{"formula": "Cs2Ca2SbBi", "sg": "P4mm", "xc": "SevenNet-0 (machine-learned potential)", "remark": "doubtful: it relaxed to a cell whose proportions differ from the given one's by over 8%", "elastic stiffness c44 [GPa]": 9.85, "Poisson's ratio νH in the Hill approximation": 0.301, "polycrystalline longitudinal elastic wave velocity vl [km s⁻¹]": 2.773, "transverse elastic wave velocity in the polycrystal [km s⁻¹]": 1.479, "elastic-constant Debye temperature TD [K]": 137.5}
{"formula": "Nb2PdSi2", "sg": "Immm", "case": "-1.5% uniaxial strain along [100]", "xc": "hybrid DFT (HSE06)", "average DOS within approximately ±0.2 eV of the Fermi level [states/eV per atom]": 0.238, "strain energy [meV atom⁻¹]": 2.796, "uniaxial stress (tension positive) [GPa]": -3.798}
{"formula": "MgAgZn2", "sg": "I4/mmm", "xc": "PET-MAD-S 1.6 (machine-learned potential)", "elastic stiffness c44 [GPa]": 29.40, "Poisson's ratio νH in the Hill approximation": 0.379, "polycrystalline longitudinal elastic wave velocity vl [km s⁻¹]": 3.827, "transverse elastic wave velocity in the polycrystal [km s⁻¹]": 1.688, "elastic-constant Debye temperature TD [K]": 225.4}
{"formula": "RbNa2Sc3Se6", "sg": "Cm", "xc": "DFT-PBEsol", "remark": "without LO-TO splitting", "top zone-centre optical mode [1/cm]": 284}